First-principles data

isolated slab with 6 metal-atom layers built from bulk ferroelectric Pca21 Hf₀.₅Zr₀.₅O₂ in the (001) orientation, polarization along c, alternating Hf and Zr planes, 1×2 surface cell, 2 × (OH⁻ on +P, H⁺ on −P), 1 Ba on Hf sites and 1 O vacancy per 53 Å² cell, dopants in the surface cation layer on the +P side; r2SCAN+rVV10 (remark: not checked against measurements; includes a lasting rearrangement of the host); mean doping-induced bond-vector change in cation layer 1 from the positive polar face: 0.67 Å; mean doping-induced bond-vector change in cation layer 2 from the positive polar face: 0.22 Å; mean doping-induced bond-vector change in cation layer 3 from the positive polar face: 0.07 Å; mean doping-induced bond-vector change in cation layer 4 from the positive polar face: 0.03 Å; mean doping-induced bond-vector change in cation layer 5 from the positive polar face: 0.01 Å; mean doping-induced bond-vector change in cation layer 6 from the positive polar face: 0.00 Å
tetragonal P42/nmc Hf₀.₇₅Zr₀.₂₅O₂ with Y substituting 12.5% of the cation sites and charge-compensating vacancies on 3.12% of the O sites, stress-free, Hf₂₁Zr₇Y₄O₆₂ SQS supercell, one configuration; HSE (remark: the same calculation in r2SCAN+rVV10 missed its lab check); average low-frequency dielectric constant at constant strain: 36.5; lowest principal low-frequency permittivity at constant strain, electronic plus ionic: 24.9; median principal value of the static relative permittivity tensor, constant strain: 36.0; ε_max^S (static, largest principal value): 48.6
Ge monolayer on Si(001)-(2×1), bare except at the reaction site, reaction SiH2CH3* → SiH(CH3)* + H* (decomposition of an adsorbed fragment; the group's H moves to a surface Ge atom that is three or more bonds from its site, and its Si atom bonds to a surface Ge atom that is two bonds from its site) at the two atoms of one dimer (Ge-SiH2CH3 and Ge-H), cell cross-section 2.36 nm² parallel to the surface; transition-state theory on RPBE//r2SCAN+rVV10 (remark: r2SCAN+rVV10 missed its lab check on barriers; a state with two lone dangling bonds may have a lower, spin-polarized form; the reference surface relaxed to a lower form; the saddle may be that of another motion); log k (base 10, s⁻¹), 400 °C: 1.8; log k (base 10, s⁻¹), 600 °C: 4.3
oxygen vacancy (V_O) close to the interface between amorphous Al₂O₃ and amorphous InGaZnO₄, at a depth of 1.2 Å in amorphous Al₂O₃ from interface 1; TASK (remark: one site in one model; one charge is only metastable; the defect moves or rebonds away from this site; includes a wider rearrangement of the stack; a lower structure may be missing; the same calculation in HSE06 missed its lab check); +2/+1 trap level above the valence band edge of amorphous InGaZnO₄: 3.14 eV
amorphous In-Ga-Zn-O (In:Ga:Zn = 3:1:2), Zn atom (bonded to 4 O and 1 H; to 4 O without the defect; 1.90 Å from the defect) at two interstitial H from a split H2 (charge 0; as one H on metal and a hydroxyl; the metals nearest to either H are Zn at 1.6 Å, Zn at 1.9 Å, Ga at 2.3 Å, Zn at 2.5 Å and In at 2.7 Å); r²SCAN (remark: not checked against measurements; a learned potential made the glass; includes a lasting rearrangement of the glass; with the core hole its sign may differ); initial-state ΔBE(Zn 1s) vs. the Zn mean in the defect-free film: 0.26 eV; Zn 1s binding energy shift without final-state effects, relative to the same atom in the absence of the defect: 0.11 eV
amorphous In-Ga-Zn-O (In:Ga:Zn = 5:1:3), Zn atom (neighbours O at 1.98, 2.00, 2.06 and 2.35 Å; H at 1.68 Å; nearest metal Zn at 2.65 Å; 1.68 Å from the defect) at interstitial H (charge -1; as H on metal; nearest metals Zn at 1.7 Å, In at 1.9 Å, Zn at 2.6 Å, In at 3.2 Å and In at 3.3 Å); LAK on r2SCAN geometries (remark: such values missed their lab check; a learned potential made the glass; usually not the lowest form at this charge; includes a lasting rearrangement of the glass); ⁶⁷Zn NQCC (C_Q): 17.9 MHz; η_Q: 0.70
zirconium disilicide (ZrSi₂) (Cmcm, No. 63), vacancy-assisted Pt migration, Si-site substitution with a V_Si partner, c < a < b setting; RPBE on r2SCAN geometries (remark: not checked against measurements; activation energies built on it missed their lab check); diffusion barrier along [001]: 1.64 eV; upper estimate of the hopping barrier for two-dimensional migration within the (010) plane: 1.67 eV; upper bound on the migration barrier for three-dimensional diffusion: 2.13 eV; highest saddle-point energy for solute jumps, relative to the most stable solute–vacancy pair: 1.47 eV
Ta₅N₆ (P6₃/mcm, No. 193), interstitial C atom, most stable, C replaces an N atom and kicks it out, 1 N around C, host N displaced off lattice sites, μ_C from CH₄ decomposing to give off H₂; r²SCAN (remark: not checked against measurements; the real crystal is probably full of vacancies, unlike this ideal one); energy of solution ΔE_sol (ZPE not included): 5.14 eV; heat of solution with zero-point correction: 4.61 eV
layered hexagonal GaN co-doped with 12.5 cat% Sr and 12.5 cat% Sn, held flat, stress-free, Ga₃₆Sr₆Sn₆N₄₈ SQS supercell, one configuration; r²SCAN (remark: not checked against measurements); ΔE relative to wurtzite: 388.5 meV per formula unit
(0001) surface of AlN with three quarters of the outermost aluminum atoms bonded to NH₂ and the remainder to NH₃, band of the wag of NH2 bonded to Al (mixed with the torsion of NH3 bonded to Al; torsion of NH2 bonded to Al; the 4th highest in wavenumber of 4 such; 2 modes per cell), cell covering 1.0 square nanometres; GGA-PBEsol (remark: not checked against measurements; the slab has an unscreened polarization field); IR intensity per cell from the dynamic dipole normal to the surface: 0.2 km/mol
trivalent silicon defect bonded to two Si atoms and one O atom near the interface of La-doped HfO₂/SiO₂ on Si(001), 0.5 Å into the Si from interface 1, the upper (001) face of Si against SiO2, total charge +1, reaction: Si-H → bare Si + H in a nearby bond; HSE (remark: one path at one site in one model; this method missed its lab check); transition-state energy relative to the neutral passivated site and a hole at the Si valence-band maximum: 2.52 eV; final-state energy relative to the neutral passivated site and a hole at the Si valence-band maximum: 1.95 eV
α-cristobalite SiO2(101) with 2.4 OSiMe3 and 2.4 OH per nm², band of the symmetric Si-C stretch of CH3 bonded to Si (mixed with the symmetric Si-O stretch of O bonded to two Si; 4 modes per cell), 1.6 nm² cell; r2SCAN+rVV10 (remark: such values missed their lab check in r2SCAN+rVV10; one of several forms of this termination; less sure, as it couples to atoms that were held); intensity-weighted harmonic frequency ΣI_iω_i/ΣI_i: 603 cm-1; harmonic vibrational frequency upon H-to-D isotopic substitution: 547 cm-1
Al/Ru-terminated RuAl(110) with adsorbed NO; r2SCAN+rVV10//rev-vdW-DF2 (remark: the same calculation in rev-vdW-DF2 missed its lab check; the slab's lower magnetic state isn't used); energy of adsorption (negative = exothermic): -2.87 eV; ΔE_f (vs. NH₃(g), H₂O(g), H₂(g)): 1.59 eV
the aqueous equilibrium [Sn(NO3)(H2O)3]⁺ ⇌ [Sn(NO3)(OH)(H2O)] + H2O + H⁺, ligand, in any protonation state: nitrate; LC-ωPBE-D3(BJ)/SMD//B3LYP-D4 with no outer waters and a literature proton hydration energy (remark: the same calculation in ωB97M-V/SMD missed its lab check; the method's mean absolute error on like measurements is 4.1 log units); acid dissociation exponent at 25 °C: 0.3
As-for-Si substitution at the metastable coincidence interface of tetragonal MoSi₂(110) and O-terminated low quartz SiO₂(0001), most energetically favourable site, 1 impurity atom per 1.59 nm², cell matching 9:7, misorientation 19°, strain on SiO₂ 4.4%/4%; r²SCAN (remark: an idealized interface, with no sites tried inside the SiO2; the partner has distorted; the clean interface may be only metastable; may not be fully relaxed; the host has moments that may be an artifact); solute-to-nearest-Mo distance for the As solute: 2.52 Å; solute-to-nearest-Si distance for the As solute: 2.68 Å; solute-to-nearest-O distance for the As solute: 3.18 Å; Bader charge on the As solute atom: -0.61 e; volume of the Voronoi polyhedron around the As solute: 20.1 Å³
reaction CoCp(CO)2* → Co(CO)2* + (Cp)* on Si-terminated CoSi2(111) precovered with 6.1 Co per nm², 1.49 nm² of surface per periodic cell; RPBE//rev-vdW-DF2 (remark: an adsorbed state may be short-lived; it may split as it lands; DFT didn't follow the whole path); forward activation barrier from the adsorbed reactant: 0.75 eV
reaction of gaseous TiI₄ with 10 SiH₂I₂(g) to give solid TiSi₂, 8 SiHI₃(g) and 6 H₂(g); RPBE//rev-vdW-DF2 (remark: this method missed its lab check, putting depositions too far uphill); E_elec(products) − E_elec(reactants): 0.61 eV; reaction Gibbs energy at 200 °C with all gaseous species at partial pressures of 1 bar: -0.57 eV; reaction Gibbs energy at 300 °C with all gaseous species at partial pressures of 1 bar: -0.77 eV; reaction Gibbs energy at 400 °C with all gaseous species at partial pressures of 1 bar: -1.00 eV
perovskite CaTiO₃ with 2 Ca replaced by Sr and 2 Ti by Zr in a supercell of 8 formula units, a single unstressed quasirandom cell of Cc symmetry, pseudocubic lattice parameters a ≤ b ≤ c; r2SCAN+rVV10 (remark: not checked against measurements); lattice parameter a: 3.871 Å; unit-cell edge length b: 3.871 Å; unit-cell dimension c: 3.944 Å; V_cell/Z: 59.09 Å³
elementary step Al(C₂H₅)Cl₂* + * → AlCl₂* + C₂H₅* on Al-terminated Ni₂Al₃(101̄1); harmonic transition-state theory on r2SCAN+rVV10//rev-vdW-DF2 (remark: the same calculation in rev-vdW-DF2 missed its lab check on barriers); log10 of the forward rate coefficient in s⁻¹ at 200 °C: 3.8; log10 of the forward rate coefficient in s⁻¹ at 300 °C: 5.3; log10 of the forward rate coefficient in s⁻¹ at 400 °C: 6.3; log10 of the reverse rate constant in s⁻¹ at 300 °C, per site at unit coverages: 7.6; log10 of the reactive sticking probability at 300 °C: 0.0
Pt_n cluster (n = 2) adsorbed on a 1T-phase PtSe₂ monolayer, lowest total energy among the structures sampled, no cluster-surface reaction; HSE06+D3(BJ)//r2SCAN+rVV10 (remark: the same calculation in r2SCAN+rVV10 missed its lab check; rests on an intact structure that is metastable against reacting with the surface); energy per atom to break the cluster up completely into isolated adatoms on the surface: 0.35 eV; energy cost of splitting off one atom as an isolated adatom: 0.70 eV; binding energy per atom relative to free atoms (positive = bound): 3.27 eV
reconstructed, unterminated β-Si₃N₄(0001) slab, one impact of a neutral 25 eV H atom, impacting along the normal, in-plane distances 1.78 Å from N (0.8 Å below the top) and 0.46 Å from Si (1.9 Å below the top), at 0 K, when the force on the projectile peaks; RPBE on r2SCAN geometries (remark: not checked against measurements; one trajectory, not a mean); potential energy V (zero for the slab at rest with the projectile far away): 16.75 eV
intermediate in the aqueous cleavage of the Ge-Ge bond of Ge(GeH3)(OH)2-GeH3 (a cluster model of germanium) by HF2⁻, 2 further explicit waters, etchant at 1 mol/L, direct path with no adduct; at this point: with the bond broken and a new group on the center; B3LYP-D4/C-PCM; Ge–Ge distance to the leaving group: 4.188 Å; Ge-F bond length (entering group): 1.791 Å; angle θ between the newly formed bond and the bond to the leaving group (LG): 135 °
amorphous In-Ga-Zn-O (In:Ga:Zn = 5:1:6), In atom (neighbours O at 2.00, 2.04, 2.06 and 2.18 Å; nearest metal In at 3.30 Å; 2.56 Å from the defect) at interstitial H (charge +1; as a hydroxyl; nearest metals Zn at 2.4 Å, Zn at 2.4 Å, In at 2.6 Å, Ga at 2.7 Å and In at 2.9 Å); r²SCAN (remark: such values missed their lab check, which had only other elements; a learned potential made the glass); indium-115 quadrupolar coupling C_Q: 340 MHz; η_Q: 0.68
CHOH on the Ru(0001) surface at a p-cymene precoverage of 0.6 molecules nm⁻², 1.59 nm² cell, cymene: p-cymene; rev-vdW-DF2 (remark: an adsorbed state may be short-lived); nearest-neighbour C_ads–Ru_surf distance: 2.06 Å; nearest-neighbour O_ads–Ru_surf distance: 2.22 Å; d(C–H) in the adsorbate: 1.10 Å; d(C–O) in the adsorbate: 1.48 Å; d(O–H) in the adsorbate: 0.98 Å
C (Fd-3m), Al on C's site next to interstitial C, charge 0, spin 1/2, about C1 symmetry, nucleus: Al with 5 C at 1.79 to 2.24 Å, part of the defect, 4.11 Å from the atom with the most spin; DD-PBE0 on HSE06 geometries; e²qQ/h of ²⁷Al: 26.2 MHz; Voronoi atomic spin population ρ: 0.004 electrons
4H-carborundum, Be–H defect pair (Be(Si)–Hᵢ), 4H, quasi-cubic Si site, q = 0, S = 1/2, approx. C1 symmetry; r2SCAN on HSE06 geometries; summed spin population Σρ(Be): 0.04 electrons; summed spin population Σρ(C): 0.93 electrons; summed spin population Σρ(H): 0.00 electrons; summed spin population Σρ(Si): 0.03 electrons
monoclinic HfO2 (P21/c), Si on Hf's site next to Si on Hf's site, net spin 0 μB at charge -2 and 1 μB at charge -3, in a metastable form at charge -2; HSE (remark: a lower electronic state was found; one charge is never the lowest (negative U); the pair isn't bound at some charges; other motions may carry the capture; one vibration describes it poorly; the host also self-traps holes; from an extrapolated curve; such barriers missed their lab check, and real ones can be far lower); nonradiative hole capture barrier in the Marcus approximation, charge state -3 before capture: 1.49 eV
Si(100)-(2×1), with one I on each dimer atom, etch step (*Si)2(*SiI)SiI + Br(g) → (*Si)2SiIBr + *SiI• (Br• breaking the Si-Si dimer bond), 1.18 nm² cell; r2SCAN+rVV10 (remark: this method missed its lab check on barriers; includes the strain of a crowded layer; semilocal DFT tends to lower or remove radicals' barriers; without the halogen atom's spin-orbit coupling); energy of the TS referenced to the separated reactants: 0.32 eV
additional C atom in a-Ta₇₅Si₂₅, one supercell, lowest-energy site, neighbors Ta 2.15, Ta 2.16, Ta 2.17, Ta 2.18, Ta 2.28, Ta 2.36 Å, no zero-point energy; PBEsol on rescaled r2SCAN geometries (remark: not checked against measurements; the glass itself settled at a site, which makes this unsure; a most stable site has a host atom moved to another place, and a lower one may have been missed; a learned potential made the glass); solution energy at the most stable site per atom, relative to diamond: -1.91 eV
one Re atom on free-standing monolayer 1T-PtS2 with one S vacancy in the upper face; HSE06+rVV10 on r2SCAN+rVV10 geometries (remark: not checked against measurements; the saddle is unconfirmed; a trap on the path costs more to leave; from below, a trap on the path costs more to leave); penetration barrier from above, relative to the landing site: 4.18 eV; E_a for penetration of the sheet from below, from the landing site: 1.14 eV
reaction CO* → C* + O* on Co/Si-terminated CoSi(100) precovered with 3.4 CO per nm², 1.17 nm² of surface per periodic cell; r2SCAN+rVV10//rev-vdW-DF2 (remark: not checked against measurements; the surface itself rearranges; the energy of spin polarization is rev-vdW-DF2's; the slab's lower magnetic state isn't used); reaction energy E_rxn, non-interacting separate adsorbates: 1.45 eV
amorphous ternary oxide containing indium and zinc in a mole ratio of 1 to 2, O atom (bonded to 3 In and 1 Zn; 3.49 Å from the defect) at interstitial H (charge -1; as a hydroxyl; nearest metals Zn at 2.2 Å, Zn at 2.2 Å, Zn at 2.6 Å, In at 2.7 Å and In at 2.9 Å); LAK on r2SCAN geometries (remark: such values missed their lab check; a learned potential made the glass; it may ionize in a larger cell; metals trap two of the electrons, and in HSE06 such forms are almost never as stable as charge +1); electric quadrupole coupling constant C_Q of the O-17 nucleus: 2.65 MHz